First-principles data

Within PET-MAD-S 1.6 (machine-learned potential), the La_i^{0} defect in YLa3Ba4Te8 (R-3m) (32-atom cell, from the pure elements) is found to have a defect formation enthalpy ΔHf of 2.88 eV. The Va_Rh^{0} defect (site 1 of 3) in InRh4Sr2As3 (P-4m2) (30-atom cell) was studied in DFT-PBEsol, where its DOS within ~0.4 eV of EF equals 0.565 states/eV per atom. The (111) surface of Ra2Si (Fm-3m) (9.3 Å film) was studied in DFT-PBEsol, where its DOS within ~0.2 eV of EF equals 0.699 states/eV per atom. Within DFT-HSE06, Te substituting for Cu in 2H-CuAlO2 (P63/mmc) (1 in 8) is found to have a computed max. energy gap near EF of 1.647 eV and a computed energy gap between occupied and unoccupied states of 0.000 eV. The (11-20) surface of ScAu2Zn2Ga (P-3m1) (4.5 Å film) was studied in SevenNet-l3i5 (machine-learned potential), where its γ_surf equals 0.74 J/m². Mo3ZrS7Cl (P1) (close pair) was studied in DFT-r2SCAN (remark: doubtful: it includes the strain energy of another functional's geometry), where its E(pair) − E(isolated defects) equals 0.400 eV. Within DFT-HSE06, PbClI(100) (P4/nmm) (7.1 Å film) is found to have a computed Eg of 3.29 eV. Mo5W4Nb(101) (P4/mmm) (9.3 Å film) was studied in mTASK, where its electron work function equals 3.00 eV.